Q: What does LDA (VWN) give for Rh₃Ni₂Cu in P3m1?
A: The DOS near E_F (about ±0.2 eV) is 1.596 states/eV per atom, the spin polarization near E_F is -11.84 % and the largest atomic spin magnetic moment is 0.651 μB.

Task: estimate the r²SCAN+rVV10 result for SiTe in Cmc21 (started as P21).
Answer: bulk elastic modulus 28 GPa

Task: estimate the hybrid DFT (HSE06) result for BeZn6Se7 in R3m.
Answer: mass density 5.077 g/cc, mean nearest-neighbor separation 2.413 Å, unit-cell edge length a 3.977 Å, c-axis lattice parameter 68.35 Å and ⟨d_NN⟩ (Be site, 4-fold coordination) 2.343 Å

Task: estimate the DFT (PBEsol) result for SrSnO3 in Imma (+2% biaxial strain in the (100) plane).
Answer: threshold energy for strong absorption (10 per micrometer) 2.890 eV, optical reflectance for 589 nm light 17.20 %, n(589 nm) 2.412, k at 589 nm 0.094, n(193 nm) 2.363 and k at 193 nm 0.735

Task: estimate the DFT (r2SCAN) result for Mg₂Pt₅P₂ in P4/mmm.
Answer: DOS near E_F (about ±0.2 eV) 0.203 states/eV per atom

Task: estimate the HSE12 result for Ni₃HgAl₂ in P4/mmm.
Answer: calculated band gap 0.00 eV

Q: What does MS-B86bl give for Au₃BiTe₄ in C2/m (remark: doubtful: it includes the strain energy of another functional's geometry)?
A: The ΔE_f is -0.11 eV/atom.

Task: estimate the PET-OMat-S (machine-learned potential) result for MnV5B8 in C2 (-1.5% biaxial strain in the (100) plane, other dimensions held).
Answer: strain energy 8.783 meV/atom and mean in-plane stress σ_∥ (positive = tensile) -11.49 GPa

Q: What does hybrid DFT (HSE06) give for Cs₄Ag₂AsSb in Amm2?
A: The calculated band gap is 1.63 eV.

Q: What does DFT (LDA) give for Fe₆Al₂N in P4/mmm?
A: The magnetic moment is 0.94 μB/atom.

Task: estimate the DFT (PBEsol) result for Mn₂Fe₃Ge in P6₃/mmc.
Answer: bulk elastic modulus 182 GPa

Q: What does DFT (PBEsol) give for LaY₃Zn₃Ga in R3m (R3m order with 50% unlike pairs)?
A: The DOS near E_F (about ±0.4 eV) is 0.849 states/eV per atom.

Q: What does SevenNet-0 (machine-learned potential) give for Sc₄SeTe₂ in R3̄m?
A: The C11 is 83.24 GPa, the C12 is 30.58 GPa, the C13 is 56.68 GPa, the C33 is 110.1 GPa and the C44 is 7.20 GPa.

Q: What does HISS give for HfV₄Mo in Cmmm (on the lattice of TiV4Mo)?
A: The DOS near E_F (about ±0.2 eV) is 0.693 states/eV per atom.

Task: estimate the hybrid DFT (HSE06) result for Cr5NiS8 in P2/m (remark: doubtful).
Answer: calculated band gap 0.00 eV

Q: What does r²SCAN+rVV10 give for Fe2WCSn in P4/mmm (-1% biaxial strain in the (001) plane)?
A: The DOS near E_F (about ±0.2 eV) is 0.536 states/eV per atom, the spin polarization near E_F is -66.69 %, the largest atomic spin magnetic moment is 2.180 μB, the M_orb for the most magnetic atomic species is 0.077 μB, the strain energy is 4.020 meV/atom and the mean in-plane stress σ_∥ (positive = tensile) is -4.913 GPa.